ordered Sn$_{0.5}$Ge$_{0.5}$S$_2$ (P2$_1$) was studied in hybrid DFT (HSE06), where its frequency of the highest optical mode at Γ in the computed cell equals 434.7 cm-1 and its E$_{mix}$ (ref. SnS$_2$ and GeS$_2$, both P21) equals -14.16 meV per atom.

Within HSE06+D3, ordered Mg$_{0.5}$Cd$_{0.5}$At$_2$ (I4$_1$/a) is found to have a frequency of the highest optical mode at Γ in the computed cell of 272.4 cm-1 and an E$_{mix}$ (ref. MgAt$_2$ and CdAt$_2$, both P42/nmc) of 0.324 meV per atom.

Within DFT (r2SCAN), GdGaO$_3$ (C2/m) is found to have a frequency of the highest optical mode at Γ in the computed cell of 711.6 cm-1 and a highest spin moment of any atom of 6.899 μB.

Within SevenNet-l3i5 (machine-learned potential), Pb3CdTe2S2 (Pmmm) is found to have a frequency of the highest optical mode at Γ in the computed cell of 136.1 cm-1.

Within DFT (r2SCAN), RbAuO2 (Cmcm) is found to have a frequency of the highest optical mode at Γ in the computed cell of 605.0 cm-1.

ScAu$_4$Sn (F$\bar{4}$3m) was studied in DFT-PBEsol, where its frequency of the highest optical mode at Γ in the computed cell equals 226.2 cm-1 and its Poisson's ratio ν$_H$ in the Hill approximation equals 0.438.

Within PET-OMAD-S (machine-learned potential), BaCdGa3 (F222) is found to have a frequency of the highest optical mode at Γ in the computed cell of 195.3 cm-1.

Within SevenNet-l3i5 (machine-learned potential), KClF (I4/mmm) is found to have a frequency of the highest optical mode at Γ in the computed cell of 433.0 cm-1.

ordered Cs$_{0.5}$K$_{0.5}$CdAs (C2/m) was studied in PET-OMAD-S (machine-learned potential), where its frequency of the highest optical mode at Γ in the computed cell equals 198.4 cm-1.

Li$_6$Cl$_2$IBr$_3$ (P1) was studied in DFT (r2SCAN), where its frequency of the highest optical mode at Γ in the computed cell equals 374.2 cm-1 and its E$_{mix}$ (ref. Li$_3$ClI$_2$ and Li$_3$ClBr$_2$, both Imm2) equals 3.666 meV per atom.

Within DFT-PBEsol, BiSbS$_2$O$_6$F$_2$ (Pm) is found to have a frequency of the highest optical mode at Γ in the computed cell of 972.8 cm-1.

Within DFT (r2SCAN), Cu2ZnGeSe2S2 (C2) is found to have a frequency of the highest optical mode at Γ in the computed cell of 350.5 cm-1 and an E$_{mix}$ (ref. Cu$_2$ZnGeSe$_4$ and Cu$_2$ZnGeS$_4$, both I$\bar{4}$2m) of 4.083 meV per atom.